Calculations on In2WO6 (P321) with Meep, on r²SCAN with the gap of HSE06 yield a wire-grid polarisation extinction ratio for 248 nm light of 24.7 dB and a WGP transmittance at 248 nm of 36 %.
Calculations on tetragonal In4SnBi4 (I4/m) with Meep, on r²SCAN+rVV10 yield a wire-grid polarisation extinction ratio for 248 nm light of 17.9 dB and a WGP transmittance at 248 nm of 56 %.
Calculations on PtCu6 (R-3m) with Meep, on r²SCAN yield a wire-grid polarisation extinction ratio for 248 nm light of 18.8 dB and a WGP transmittance at 248 nm of 42 %.
With Meep, on r²SCAN, we obtain for cubic Ta8CN7 (Fm-3m) a wire-grid polarisation extinction ratio for 248 nm light of 16.2 dB and a WGP transmittance at 248 nm of 47 %.
With Meep, on r²SCAN, we obtain for hexagonal Zr3Al3C5 (P6_3/mmc) a wire-grid polarisation extinction ratio for 248 nm light of 52.0 dB and a WGP transmittance at 248 nm of 41 %.
Calculations on B2 CoAl (Pm-3m) (gap: HSE06, wavelength: 248, period: 100, width: 30, height: 120) with Meep, on r²SCAN yield a wire-grid polarisation extinction ratio for 248 nm light of 35.7 dB and a WGP transmittance at 248 nm of 44 %.
Calculations on rhombohedral Ir7PtBi6Sb3S7 (R3) (gap: G0W0, wavelength: 248, period: 100, width: 30, height: 150) with Meep, on r²SCAN+rVV10 with the gap of G0W0 from r²SCAN yield a wire-grid polarisation extinction ratio for 248 nm light of 36.5 dB and a WGP transmittance at 248 nm of 45 %.
Calculations on monoclinic Mn5Ti3Ge2O20 (P2/m) (gap: own, wavelength: 248, period: 100, width: 30, height: 150) with Meep, on r²SCAN+U yield a wire-grid polarisation extinction ratio for 248 nm light of 28.0 dB and a WGP transmittance at 248 nm of 44 %.
Calculations on chalcopyrite lithium indium telluride (I-42d) (gap: HSE06, wavelength: 248, period: 100, width: 30, height: 150) with Meep, on r²SCAN with the gap of HSE06 yield a wire-grid polarisation extinction ratio for 248 nm light of 37.5 dB and a WGP transmittance at 248 nm of 44 %.
With Meep, on r²SCAN, we obtain for hexagonal La2NiP2 (P6_3/mmc) a wire-grid polarisation extinction ratio for 248 nm light of 32.7 dB and a WGP transmittance at 248 nm of 44 %.
Calculations on tetragonal Pt2ThSe4 (I4_1/a) with Meep, on r²SCAN+rVV10 with the gap of HSE06 yield a wire-grid polarisation extinction ratio for 248 nm light of 49.9 dB and a WGP transmittance at 248 nm of 40 %.
With Meep, on r²SCAN, we obtain for tetragonal LiCrN2 (I-42d) (gap: HSE06, wavelength: 248, period: 100, width: 30, height: 150) a wire-grid polarisation extinction ratio for 248 nm light of 23.3 dB and a WGP transmittance at 248 nm of 46 %.